Relaxed structures from a DFT study of interstitial Si near the interface of HfO2/SiO2 on Si(001)

They can include metastable forms and reference structures, such as a clean host or a free molecule. Learned potentials proposed many of the starting structures, and made any amorphous part.

A periodic cell (H4Hf33O130Si123, charge +2), relaxed in r2SCAN:
290
Lattice="10.8885 0 0 0 10.8885 0 1.0762 -0.3654 37.9438" pbc="T T T"
O 2.863 2.741 0.088
O 8.336 8.111 0.17
Si 4.038 3.87 0.277
Si 9.468 9.278 0.289
Si 1.606 1.746 0.416
Si 2.016 7.062 0.398
Si 4.114 9.391 0.401
Si 7.217 6.979 0.513
Si 7.523 1.817 0.584
Si 9.199 3.596 0.596
Si 2.85 0.067 1.601
Si 0.262 8.171 1.557
Si 8.502 0.041 1.725
Si 5.688 2.809 1.651
Si 3.054 5.479 1.725
Si 5.651 8.219 1.738
Si 0.126 2.792 1.846
Si 8.339 5.403 1.802
Si 4.292 1.4 2.971
Si 9.81 6.816 3.008
Si 1.559 9.559 3.001
Si 1.584 4.18 3.073
Si 4.373 6.825 3.129
Si 7.053 9.594 3.051
Si 9.814 1.321 3.192
Si 6.952 4.127 3.159
Si 5.659 0.06 4.383
Si 8.382 2.735 4.439
Si 2.959 2.767 4.376
Si 0.25 5.52 4.447
Si 2.948 8.219 4.384
Si 8.434 8.197 4.374
Si 0.294 -0.017 4.494
Si 5.683 5.499 4.537
Si 1.643 1.406 5.793
Si 7.016 1.396 5.782
Si 4.286 4.114 5.799
Si 9.767 4.122 5.777
Si 1.608 6.88 5.784
Si 7.094 6.869 5.811
Si 9.773 9.534 5.795
Si 4.32 9.575 5.764
Si 8.407 0.04 7.114
Si 0.256 2.768 7.135
Si 5.677 2.769 7.136
Si 2.957 5.515 7.135
Si 5.704 8.233 7.141
Si 2.994 0.056 7.161
Si 8.437 5.488 7.167
Si 0.252 8.201 7.163
Si 4.361 1.418 8.525
Si 9.761 1.404 8.483
Si 7.039 4.124 8.498
Si 1.609 4.16 8.489
Si 9.795 6.85 8.537
Si 4.34 6.855 8.5
Si 1.617 9.57 8.503
Si 7.078 9.589 8.504
Si 11.108 0.023 9.834
Si 3.007 2.833 9.832
Si 5.753 0.073 9.869
Si 8.392 2.759 9.856
Si 5.704 5.497 9.867
Si 11.156 5.493 9.885
Si 3.004 8.233 9.869
Si 8.427 8.227 9.876
Si 1.613 1.434 11.069
Si 9.731 4.146 11.192
Si 1.638 6.873 11.227
Si 7.056 6.871 11.224
Si 4.421 9.59 11.208
Si 7.082 1.405 11.296
Si 4.37 4.154 11.269
Si 9.762 9.582 11.277
Si 3.041 0.162 12.394
Si 11.096 2.707 12.419
Si 8.419 5.541 12.59
Si 3.026 5.566 12.604
Si 5.765 8.235 12.641
Si 11.166 8.224 12.599
Si 8.392 0.01 12.709
Si 5.74 2.792 12.658
Si 1.556 4.103 13.681
Si 1.754 9.665 13.721
Si 4.344 1.391 13.942
Si 9.845 1.377 13.94
Si 7.098 4.183 14.017
Si 4.349 6.949 14.042
Si 9.798 6.885 13.999
Si 7.084 9.536 14.188
Si 2.655 2.599 15.03
Si 0.645 0.239 15.136
Si 10.992 5.217 15.101
Si 8.785 3.025 15.201
Si 3.395 8.822 15.155
Si 5.169 10.47 15.232
Si 5.957 5.814 15.316
O 1.632 1.456 15.62
Si 8.313 7.914 15.558
O 9.903 4.121 15.748
O 7.13 6.825 15.856
H 0.894 5.816 16.204
O 3.01 3.525 16.339
O 8.169 2.272 16.533
O 11.29 10.265 16.53
O 2.631 8.679 16.635
H 5.403 -0.016 16.652
O 5.233 5.366 16.718
O 8.954 8.16 17.101
Si 1.413 9.371 17.442
Si 2.581 3.493 17.883
Si 7.873 2.721 18.042
O 6.446 3.485 18.099
Si 5.329 4.654 18.134
O 10.035 5.969 18.103
O 0.522 8.218 18.141
O 1.066 4.058 18.166
Si 9.947 7.575 18.246
O 2.651 1.961 18.363
O 9.194 3.53 18.576
O 3.821 4.264 18.628
O 2.051 10.279 18.628
Si 10.486 4.532 18.687
O 7.63 1.466 19.014
Si 2.128 0.821 19.337
O 5.941 5.626 19.315
O 0.627 1.278 19.83
O 9.475 7.886 19.83
O 6.783 9.993 19.865
Si 7.647 0.429 20.225
O 10.628 4.712 20.302
O 9.236 0.07 20.465
O 3.097 0.765 20.634
O 3.964 8.266 20.597
Si 6.135 5.25 20.862
Si 10.495 0.917 20.994
Hf 5.837 8.724 21.004
O 2.958 5.872 21.311
O 5.031 4.183 21.4
O 7.636 4.87 21.386
Si 9.263 7.88 21.405
O 1.39 8.065 21.371
Si 2.914 7.479 21.529
O 7.143 1.038 21.645
O 5.843 6.627 21.683
Hf 9.609 4.348 21.846
O 7.7 8.127 21.795
O 10.045 2.271 21.873
Si 3.637 4.632 22.082
O 11.22 0.135 22.229
O 2.689 3.327 22.192
O 9.53 6.502 22.265
Hf 3.126 1.261 22.501
O 9.902 8.947 22.512
O 5.524 9.901 22.541
Hf 1.117 9.136 22.971
O 3.168 7.822 23.136
O 2.773 10.251 23.113
O 11.119 4.631 23.163
Hf 7.339 6.491 23.211
Hf 6.766 0.586 23.532
O 4.84 1.671 23.556
O 1.544 1.794 23.642
O 3.593 4.976 23.721
O 6.307 4.827 23.813
Hf 10.429 1.469 23.874
Si 8.932 9.486 23.882
O 8.439 2.038 23.966
O 8.689 4.965 24.029
Hf 1.789 3.79 24.192
O 5.713 7.428 24.178
Hf 4.363 9.245 24.163
Hf 10.366 6.114 24.5
O 0.708 7.806 24.48
O 8.639 7.895 24.553
O 10.301 10.353 24.638
Hf 7.444 3.541 25.034
O 6.081 10.061 25.014
Hf 5.015 5.752 25.09
O 3.64 0.127 25.256
O 10.974 2.886 25.257
O 1.197 5.424 25.398
O 6.593 1.564 25.48
Hf 4.51 1.972 25.652
O 2.733 2.928 25.815
O 3.446 8.564 25.917
O 5.505 3.866 25.973
Hf 1.943 7.172 26.16
O 6.728 6.157 26.312
O 9.703 6.195 26.373
O 3.573 5.948 26.477
O 8.521 9.729 26.568
O 1.375 0.65 26.81
Hf 8.233 7.559 26.844
O 7.956 3.694 26.926
O 1.124 9.017 26.944
Hf 10.416 10.381 26.938
Hf 6.676 10.61 26.866
Hf 2.898 10.291 26.961
O 9.884 1.406 27.093
Hf 0.905 2.623 27.172
O 4.717 0.788 27.38
O 6.426 8.74 27.597
Hf 6.51 4.839 27.954
O 10.377 3.927 28.134
O 1.767 6.752 28.143
O 9.871 7.891 28.123
O 7.251 1.123 28.228
O 2.249 3.667 28.288
Hf 8.86 2.484 28.439
O 4.875 3.658 28.54
Hf 3.358 5.357 28.528
O 8.014 6.135 28.53
Hf 9.946 5.82 28.826
O 5.182 6.335 28.809
O 2.697 9.604 28.938
O 10.523 10.284 28.935
Hf 11.635 8.457 29.087
Hf 5.56 1.847 29.242
O 0.857 1.81 29.324
O 7.29 3.464 29.434
Hf 5.734 8.253 29.453
O 5.392 10.414 29.671
O 3.684 1.439 29.88
Hf 2.299 2.897 30.221
O 11.01 6.881 30.186
O 9.252 1.87 30.321
O 2.814 5.041 30.369
O 7.354 8.114 30.414
Hf 3.598 10.309 30.561
Hf 10.846 0.459 30.674
O 9.523 4.653 30.707
O 4.365 8.413 30.911
O 11.686 9.325 30.951
O 5.808 2.473 31.239
Hf 7.885 3.214 31.467
O 1.89 0.828 31.603
O 0.997 3.62 31.658
Si 10.536 4.463 31.959
Si 7.671 8.343 31.991
O 3.46 3.334 32.059
O 7.027 4.908 32.089
Hf 11.119 7.818 32.247
O 9.823 0.09 32.332
O 2.356 7.159 32.276
O 9.128 7.777 32.259
O 7.431 9.901 32.319
Si 4.788 2.556 32.525
Hf 2.478 5.134 32.513
O 7.723 1.652 32.636
O 11.202 5.753 32.648
O 3.147 9.794 32.682
O 4.217 1.055 32.833
O 6.44 7.551 32.794
Si 8.336 0.205 32.972
Si 2.697 0.436 33.004
O 9.668 3.563 33.032
O 4.672 5.897 32.964
Hf 4.009 7.905 33.016
Si 6.327 5.894 33.136
O 5.406 3.272 33.841
O 11.155 8.716 33.977
O 1.885 0.747 34.318
O 2.392 5.177 34.45
O 7.144 5.8 34.534
O 8.178 0.026 34.58
Si 9.925 3.407 34.725
O 3.354 7.587 34.835
O 11.457 2.85 35.017
O 8.723 2.478 35.217
O 9.594 4.891 35.246
O 9.215 7.449 35.244
O 3.44 2.528 35.281
Si 1.912 1.94 35.446
Si 5.068 2.783 35.394
Si 10.704 8.128 35.418
O 6.141 1.545 35.535
Si 8.45 6.039 35.501
Si 2.385 6.425 35.493
Si 7.752 1.219 35.597
O 11.763 6.946 35.733
O 5.412 3.82 36.593
O 10.796 9.228 36.62
O 1.841 1.273 36.909
O 2.834 5.881 36.941
O 7.858 5.973 37
O 8.138 0.79 37.083
H 5.832 9.588 37.124
H 10.738 3.641 37.194
O 4.11 7.885 37.858

A periodic cell (H4Hf33O130Si123, charge +2), relaxed in r2SCAN:
290
Lattice="10.8885 0 0 0 10.8885 0 1.0762 -0.3654 37.9438" pbc="T T T"
O 2.867 2.732 0.103
O 8.338 8.102 0.185
Si 4.045 3.858 0.287
Si 9.472 9.267 0.305
Si 1.613 1.734 0.43
Si 2.019 7.052 0.412
Si 4.117 9.381 0.406
Si 7.217 6.972 0.525
Si 7.526 1.8 0.594
Si 9.199 3.58 0.606
Si 2.854 0.054 1.609
Si 0.264 8.158 1.568
Si 8.504 0.028 1.738
Si 5.691 2.795 1.657
Si 3.058 5.467 1.733
Si 5.651 8.21 1.746
Si 8.339 5.39 1.806
Si 0.127 2.779 1.853
Si 4.293 1.388 2.975
Si 9.809 6.802 3.012
Si 1.56 9.547 3.006
Si 1.584 4.169 3.076
Si 4.373 6.816 3.134
Si 7.052 9.583 3.057
Si 9.815 1.31 3.2
Si 6.952 4.115 3.162
Si 5.656 0.047 4.387
Si 8.38 2.723 4.441
Si 2.956 2.754 4.376
Si 0.247 5.506 4.448
Si 2.945 8.206 4.386
Si 8.431 8.183 4.375
Si 0.293 -0.031 4.497
Si 5.681 5.486 4.537
Si 1.64 1.393 5.791
Si 7.013 1.384 5.78
Si 4.282 4.102 5.796
Si 9.764 4.109 5.776
Si 1.603 6.868 5.782
Si 7.09 6.856 5.809
Si 9.768 9.52 5.792
Si 4.316 9.562 5.763
Si 8.401 0.025 7.108
Si 0.25 2.753 7.131
Si 5.671 2.756 7.13
Si 2.952 5.5 7.129
Si 5.698 8.217 7.137
Si 2.988 0.042 7.157
Si 8.431 5.474 7.162
Si 0.244 8.187 7.158
Si 4.354 1.405 8.516
Si 9.754 1.39 8.475
Si 1.604 4.145 8.48
Si 7.031 4.11 8.489
Si 4.331 6.84 8.492
Si 9.787 6.836 8.529
Si 1.608 9.557 8.495
Si 7.071 9.575 8.495
Si 11.098 0.009 9.825
Si 8.381 2.743 9.843
Si 2.999 2.817 9.821
Si 5.743 0.057 9.857
Si 5.693 5.481 9.856
Si 11.149 5.478 9.871
Si 2.992 8.219 9.856
Si 8.417 8.212 9.865
Si 1.605 1.419 11.057
Si 9.723 4.13 11.171
Si 1.625 6.859 11.213
Si 7.043 6.856 11.209
Si 4.407 9.576 11.191
Si 7.071 1.389 11.28
Si 4.36 4.137 11.257
Si 9.749 9.568 11.265
Si 3.029 0.144 12.384
Si 11.085 2.692 12.399
Si 5.727 2.771 12.642
Si 8.41 5.524 12.563
Si 3.012 5.551 12.585
Si 5.744 8.221 12.62
Si 11.152 8.209 12.583
Si 8.375 -0.006 12.693
Si 1.54 4.092 13.66
Si 1.739 9.645 13.708
Si 4.33 1.374 13.931
Si 9.835 1.36 13.915
Si 7.094 4.162 13.985
Si 4.331 6.934 14.02
Si 9.777 6.871 13.973
Si 7.053 9.524 14.165
Si 2.637 2.585 15.006
Si 0.629 0.224 15.117
Si 10.976 5.211 15.076
Si 8.781 3.009 15.173
Si 3.368 8.796 15.15
Si 5.142 10.449 15.226
Si 5.944 5.786 15.27
Si 8.274 7.9 15.514
O 1.616 1.442 15.595
O 9.892 4.111 15.723
O 7.104 6.802 15.834
H 0.874 5.818 16.178
O 2.986 3.511 16.315
O 8.176 2.242 16.502
O 11.273 10.259 16.517
H 5.39 -0.037 16.644
O 5.21 5.292 16.648
O 2.583 8.635 16.622
O 8.916 8.176 17.051
Si 1.387 9.363 17.433
Si 2.544 3.488 17.855
Si 7.867 2.699 18.005
O 6.4 3.392 18.041
O 1.037 4.078 18.118
Si 5.309 4.586 18.065
O 9.996 5.991 18.077
Si 9.892 7.593 18.203
O 11.354 8.246 18.162
O 2.585 1.959 18.34
O 9.161 3.556 18.525
O 3.802 4.24 18.596
O 2.061 10.266 18.601
Si 10.457 4.548 18.651
O 7.679 1.448 18.995
O 5.975 5.569 19.201
Si 2.088 0.809 19.316
O 0.569 1.218 19.787
O 9.342 7.923 19.778
O 6.74 10.016 19.867
Si 7.621 0.447 20.23
O 10.626 4.726 20.258
O 9.19 0.033 20.524
O 3.062 0.788 20.61
Si 6.234 5.226 20.738
O 3.936 8.328 20.766
Si 10.461 0.911 20.989
Hf 5.816 8.768 21.034
O 7.653 4.659 21.281
O 5.038 4.343 21.383
O 2.925 5.98 21.384
Si 9.298 7.913 21.358
O 6.194 6.701 21.458
O 1.328 8.175 21.524
O 7.093 1.088 21.623
Si 2.83 7.575 21.675
O 10.024 2.282 21.821
Hf 9.623 4.312 21.81
O 7.786 8.434 22.003
O 2.736 3.39 22.15
Si 3.64 4.72 22.081
O 9.395 6.494 22.141
O 11.207 0.175 22.23
Hf 3.151 1.321 22.465
O 9.948 8.926 22.506
O 5.527 9.948 22.563
O 11.158 4.685 23.111
O 2.806 10.321 23.126
Hf 7.342 6.403 23.197
Hf 1.066 9.296 23.162
O 3.095 7.87 23.291
Hf 6.747 0.665 23.531
Si 8.513 9.238 23.454
O 4.856 1.706 23.567
O 1.586 1.874 23.588
O 3.618 5.014 23.727
O 6.326 4.798 23.828
Hf 10.493 1.49 23.898
O 8.73 4.91 23.945
O 8.454 1.994 23.978
O 5.688 7.384 24.055
Hf 1.815 3.845 24.179
Hf 4.359 9.303 24.195
O 8.481 7.821 24.417
Hf 10.387 6.137 24.459
O 11.528 7.861 24.572
O 10.782 10.602 24.758
Hf 7.489 3.528 25.046
O 6.143 10.071 25.002
Hf 5.034 5.769 25.112
O 3.682 0.143 25.296
O 11.03 2.94 25.261
O 1.202 5.476 25.385
O 6.605 1.591 25.491
Hf 4.524 1.998 25.689
O 2.765 2.979 25.804
O 5.542 3.885 25.994
O 3.515 8.585 25.968
O 9.609 6.202 26.245
Hf 1.981 7.214 26.168
O 6.708 6.202 26.33
O 3.586 5.944 26.477
O 8.628 9.71 26.555
Hf 10.522 10.446 26.846
Hf 6.802 10.616 26.84
O 7.988 3.709 26.931
Hf 8.272 7.539 26.879
O 1.512 0.726 26.973
O 1.194 9.056 26.98
Hf 2.984 10.318 27.042
O 9.949 1.456 27.1
Hf 0.942 2.67 27.18
O 4.766 0.812 27.407
O 6.468 8.797 27.619
Hf 6.52 4.839 27.957
O 9.933 7.784 28.149
O 7.298 1.133 28.225
O 10.393 3.983 28.178
O 1.841 6.796 28.152
O 2.279 3.687 28.308
Hf 8.897 2.497 28.456
Hf 3.38 5.386 28.548
O 8.019 6.142 28.541
O 4.904 3.665 28.555
O 5.202 6.361 28.821
O 10.569 10.28 28.912
Hf 9.936 5.808 28.98
O 2.758 9.593 28.994
Hf 11.662 8.47 29.095
Hf 5.585 1.834 29.247
O 0.837 1.867 29.379
O 7.324 3.482 29.444
Hf 5.756 8.281 29.466
O 5.429 10.454 29.72
O 3.696 1.453 29.882
Hf 2.315 2.912 30.242
O 11.084 6.881 30.238
O 9.248 1.879 30.34
O 2.839 5.053 30.387
O 7.377 8.114 30.423
Hf 3.639 10.334 30.609
Hf 10.86 0.451 30.658
O 9.54 4.673 30.788
O 4.424 8.44 30.956
O 11.698 9.333 30.965
O 5.832 2.464 31.25
Hf 7.899 3.201 31.485
O 1.906 0.826 31.613
O 1.027 3.647 31.702
Si 10.564 4.471 32.035
Si 7.697 8.342 32.001
O 3.486 3.339 32.073
O 7.042 4.9 32.101
O 9.841 0.091 32.328
O 2.387 7.168 32.298
O 9.159 7.777 32.256
Hf 11.152 7.832 32.269
O 7.453 9.897 32.335
Si 4.807 2.548 32.532
Hf 2.51 5.143 32.533
O 7.741 1.649 32.666
O 11.223 5.769 32.709
O 3.15 9.791 32.716
O 4.224 1.045 32.824
O 6.474 7.547 32.811
Si 8.363 0.201 32.983
Si 2.697 0.435 33.019
O 4.696 5.9 32.982
Hf 4.037 7.912 33.042
O 9.693 3.554 33.081
Si 6.35 5.892 33.148
O 5.423 3.254 33.853
O 11.165 8.733 34
O 1.887 0.751 34.331
O 2.422 5.171 34.47
O 7.165 5.787 34.545
O 8.212 0.017 34.592
Si 9.941 3.399 34.771
O 3.38 7.583 34.861
O 11.476 2.851 35.056
O 3.458 2.511 35.297
O 8.74 2.467 35.26
O 9.609 4.884 35.289
O 9.232 7.442 35.258
Si 5.086 2.765 35.405
Si 10.719 8.127 35.433
O 6.158 1.526 35.545
Si 1.928 1.934 35.467
Si 8.464 6.034 35.519
Si 2.405 6.421 35.508
Si 7.77 1.201 35.612
O 11.783 6.947 35.739
O 5.428 3.802 36.605
O 10.804 9.221 36.64
O 1.854 1.255 36.923
O 2.838 5.868 36.958
O 7.854 5.977 37.011
O 8.14 0.761 37.099
H 5.833 9.576 37.127
H 10.743 3.627 37.207
O 4.11 7.875 37.87

A periodic cell (H4Hf33O130Si123, charge +2), relaxed in r2SCAN:
290
Lattice="10.8885 0 0 0 10.8885 0 1.0762 -0.3654 37.9438" pbc="T T T"
O 2.87 2.73 0.066
O 8.337 8.11 0.146
Si 4.037 3.863 0.283
Si 9.466 9.278 0.277
Si 1.608 1.737 0.379
Si 2.01 7.054 0.379
Si 4.112 9.382 0.398
Si 7.219 6.977 0.491
Si 7.515 1.811 0.571
Si 9.187 3.581 0.587
Si 0.249 8.15 1.541
Si 2.834 0.051 1.586
Si 5.675 2.784 1.647
Si 8.479 0.023 1.711
Si 3.03 5.461 1.716
Si 5.641 8.194 1.727
Si 0.116 2.762 1.82
Si 8.32 5.386 1.785
Si 4.274 1.373 2.962
Si 9.794 6.79 2.992
Si 1.544 9.534 2.988
Si 7.037 9.567 3.041
Si 1.565 4.148 3.059
Si 6.938 4.103 3.149
Si 4.355 6.8 3.117
Si 9.798 1.295 3.175
Si 5.632 0.021 4.374
Si 2.934 2.73 4.366
Si 8.361 2.701 4.427
Si 0.221 5.481 4.432
Si 2.923 8.184 4.375
Si 8.41 8.16 4.362
Si 5.654 5.461 4.527
Si 0.264 10.834 4.482
Si 1.615 1.363 5.782
Si 6.991 1.354 5.77
Si 4.26 4.07 5.792
Si 9.742 4.082 5.769
Si 1.579 6.836 5.772
Si 7.067 6.828 5.799
Si 4.293 9.533 5.758
Si 9.744 9.49 5.786
Si 8.368 -0.016 7.106
Si 0.221 2.716 7.127
Si 5.646 2.717 7.13
Si 2.918 5.458 7.127
Si 5.669 8.18 7.133
Si 2.958 0.005 7.154
Si 8.4 5.438 7.158
Si 0.214 8.146 7.154
Si 9.725 1.344 8.47
Si 4.325 1.364 8.518
Si 1.571 4.1 8.489
Si 7.008 4.067 8.493
Si 4.303 6.792 8.486
Si 9.754 6.793 8.532
Si 1.578 9.512 8.494
Si 7.036 9.532 8.501
Si 11.063 -0.041 9.825
Si 8.355 2.687 9.847
Si 2.964 2.765 9.834
Si 5.701 0.007 9.868
Si 5.655 5.427 9.858
Si 11.105 5.425 9.883
Si 2.958 8.159 9.852
Si 8.376 8.159 9.876
Si 1.571 1.357 11.072
Si 9.693 4.059 11.195
Si 1.594 6.8 11.218
Si 6.998 6.793 11.221
Si 4.36 9.512 11.195
Si 7.037 1.34 11.287
Si 4.327 4.084 11.273
Si 9.716 9.516 11.267
Si 2.971 0.057 12.403
Si 11.071 2.63 12.435
Si 8.343 5.43 12.575
Si 2.971 5.489 12.607
Si 5.686 8.157 12.63
Si 11.119 8.151 12.582
Si 8.34 -0.059 12.697
Si 5.687 2.706 12.661
Si 1.542 4.009 13.718
Si 1.676 9.581 13.76
Si 4.292 1.278 13.928
Si 9.798 1.298 13.936
Si 9.743 6.779 13.927
Si 7.021 4.093 14.043
Si 4.261 6.89 14.05
Si 7.009 9.46 14.151
Si 2.64 2.478 15.065
Si 10.947 5.148 15.075
Si 0.572 0.161 15.179
Si 8.744 2.941 15.197
Si 3.293 8.743 15.225
Si 5.105 10.372 15.247
Si 5.857 5.745 15.319
Si 8.244 7.815 15.435
O 1.581 1.365 15.645
O 9.861 4.051 15.72
O 7.065 6.742 15.789
H 0.855 5.778 16.155
O 3.099 3.28 16.417
O 8.192 2.162 16.541
O 11.214 10.228 16.596
H 5.374 -0.081 16.65
O 2.507 8.617 16.707
O 5.12 5.408 16.75
O 8.93 8.063 16.933
Si 1.296 9.321 17.537
O 6.506 3.561 17.93
Si 7.873 2.705 18.018
Si 2.624 3.331 17.951
O 10.063 5.864 17.976
O 1.096 3.918 18.096
Si 5.316 4.633 18.132
Si 9.808 7.455 18.144
O 11.232 8.21 18.247
O 9.245 3.433 18.549
O 2.701 1.855 18.599
Si 10.528 4.447 18.607
O 3.842 4.165 18.663
O 1.967 10.201 18.737
O 7.455 1.53 19.032
O 5.92 5.541 19.354
Si 2.097 0.707 19.53
O 9 7.631 19.595
O 0.609 1.233 19.968
O 6.662 10.103 20.014
O 10.743 4.711 20.208
Si 7.542 0.566 20.296
O 9.133 0.24 20.481
Si 6.372 5.105 20.837
O 2.962 0.53 20.895
Si 10.41 0.977 21.094
O 7.836 4.484 21.124
Si 9.216 7.902 21.163
Hf 6.016 8.764 21.257
O 5.296 4.04 21.472
O 10.382 8.886 21.51
O 6.373 6.572 21.582
O 7.114 1.206 21.72
O 3.316 5.68 21.699
Hf 9.733 4.439 21.769
O 4.172 8.196 21.852
O 10.07 2.369 21.966
O 7.871 8.47 21.979
O 9.356 6.542 22.119
O 1.593 7.596 22.057
O 2.798 3.104 22.215
Si 3.907 4.272 22.224
Si 3.069 7.128 22.338
O 11.008 0.2 22.408
O 5.59 10.119 22.673
Hf 3.08 1.01 22.794
Hf 0.76 9.117 22.99
O 11.242 4.77 23.174
O 2.605 9.883 23.244
Hf 7.543 6.642 23.313
O 4.856 1.825 23.539
Hf 6.699 0.774 23.594
O 1.491 1.771 23.752
O 6.428 4.992 23.785
O 3.845 4.49 23.897
Hf 10.353 1.536 23.965
O 8.42 2.162 24.017
O 3.351 7.165 24.026
O 8.797 5.093 24.131
O 5.875 7.606 24.089
Hf 4.44 9.161 24.123
Hf 1.812 3.765 24.176
O 11.477 7.816 24.59
Si 8.589 9.78 24.602
Hf 10.528 6.024 24.721
O 8.63 8.04 24.701
O 10.238 10.365 24.716
O 3.503 0.394 25.032
Hf 7.476 3.683 25.044
Hf 5.009 5.898 24.967
O 5.909 10.193 25.175
O 10.942 3.068 25.263
O 6.552 1.735 25.519
O 1.396 5.457 25.471
Hf 4.519 2.213 25.571
O 2.664 2.976 25.906
O 5.555 4.049 25.987
Hf 2.152 7.351 26.026
O 3.646 8.807 26.036
O 6.784 6.253 26.223
O 8.375 9.968 26.312
O 3.758 6.091 26.51
O 9.828 6.182 26.602
O 1.257 0.742 26.731
Hf 8.243 7.653 26.829
O 1.227 9.152 26.831
Hf 2.895 10.532 26.823
O 8.005 3.819 26.937
O 9.818 1.446 27.035
Hf 10.403 10.392 26.957
Hf 6.39 -0.226 27.065
Hf 0.918 2.711 27.167
O 4.602 0.979 27.277
O 6.614 8.708 27.594
O 9.879 8.378 27.825
Hf 6.51 4.967 27.866
O 1.907 6.958 28.062
O 7.197 1.216 28.239
O 10.383 3.926 28.166
O 2.235 3.82 28.297
Hf 8.845 2.512 28.385
O 4.872 3.786 28.486
Hf 3.342 5.503 28.487
O 8.027 6.286 28.51
Hf 9.927 5.799 28.749
O 5.221 6.386 28.817
O 2.63 9.818 28.854
O 10.595 10.449 28.948
Hf 11.684 8.584 28.975
Hf 5.595 2.105 29.219
O 5.355 10.325 29.219
O 0.963 1.891 29.289
O 7.298 3.579 29.399
Hf 5.817 8.244 29.418
O 3.807 1.528 29.897
O 10.939 7.012 29.978
Hf 2.369 2.997 30.197
O 9.303 1.962 30.274
O 2.867 5.155 30.356
O 7.429 8.209 30.405
Hf 3.638 10.371 30.417
Hf 10.922 0.574 30.654
O 9.562 4.718 30.679
O 4.453 8.539 30.86
O 11.763 9.391 30.889
O 5.866 2.599 31.23
Hf 7.945 3.318 31.433
O 1.98 0.917 31.543
O 1.05 3.688 31.616
Si 10.593 4.537 31.917
O 3.52 3.433 32.036
Si 7.725 8.444 31.977
O 7.08 5.011 32.051
O 2.413 7.274 32.231
O 9.184 7.883 32.248
Hf 11.167 7.932 32.201
O 9.88 0.17 32.299
O 7.471 10.008 32.274
Si 4.846 2.666 32.523
Hf 2.545 5.242 32.465
O 11.267 5.859 32.53
O 7.788 1.751 32.596
O 3.233 9.894 32.602
O 4.299 1.166 32.841
O 6.492 7.652 32.779
Si 8.393 0.299 32.932
Si 2.787 0.529 32.944
O 4.719 6 32.913
O 9.733 3.653 33.005
Hf 4.055 8.013 32.994
Si 6.373 5.989 33.103
O 5.45 3.388 33.841
O 11.198 8.779 33.947
O 1.945 0.82 34.246
O 2.425 5.254 34.399
O 8.228 0.103 34.535
O 7.182 5.87 34.5
Si 9.976 3.472 34.703
O 3.396 7.654 34.802
O 11.504 2.907 34.987
O 8.77 2.544 35.187
O 9.643 4.957 35.218
O 9.248 7.505 35.212
O 3.479 2.593 35.259
Si 1.958 1.986 35.405
Si 5.106 2.849 35.381
Si 10.735 8.183 35.389
O 6.184 1.613 35.484
Si 8.487 6.094 35.473
Si 2.423 6.485 35.459
Si 7.794 1.286 35.561
O 11.803 7.009 35.693
O 5.436 3.85 36.612
O 10.807 9.258 36.612
O 1.87 1.288 36.852
O 2.852 5.904 36.897
O 8.158 0.829 37.042
O 7.878 5.997 36.961
H 5.835 9.579 37.122
H 10.711 3.615 37.175
O 4.107 7.878 37.851
